With DFT (PBEsol), we obtain for RaMgSbH (P3m1) a lowest optical-branch frequency at the BZ center (negative for an imaginary mode) of 80.84 1/cm, an orientationally averaged electronic relative permittivity εr,∞ of 9.221 and a mean long-wavelength refractive index of 3.037. With PET-OMAD-S (machine-learned potential), we obtain for PdCuGa2 (P4/mmm) a lowest optical-branch frequency at the BZ center (negative for an imaginary mode) of 87.95 1/cm. With HSE06 hybrid DFT, we obtain for Ag2CdSiSe4 (I-42m) (+1% uniaxial strain along [001], other dimensions held) a lowest optical-branch frequency at the BZ center (negative for an imaginary mode) of 35.02 1/cm. Calculations on chalcopyrite-type ZnSnSb2 (+2.4% equibiaxial strain in (001)) with DFT-LDA yield a lowest optical-branch frequency at the BZ center (negative for an imaginary mode) of 49.25 1/cm. Calculations on CrPt2 (Immm) with HSE06 hybrid DFT (remark: not the ground state; doubtful) yield a lowest optical-branch frequency at the BZ center (negative for an imaginary mode) of 112.6 1/cm. Calculations on Hf2NbV5S12 (P1, triclinic) (+1.2% equibiaxial strain in (001)) with HSE06 hybrid DFT yield a lowest optical-branch frequency at the BZ center (negative for an imaginary mode) of 62.99 1/cm. With PET-OMAD-S (machine-learned potential), we obtain for LaIrSn3 (I4mm, tetragonal) a lowest optical-branch frequency at the BZ center (negative for an imaginary mode) of 48.65 1/cm. Calculations on Te2O3F2 (P-1) (+2% biaxial strain in the (001) plane) with r2SCAN+D3(BJ) yield a lowest optical-branch frequency at the BZ center (negative for an imaginary mode) of 75.23 1/cm.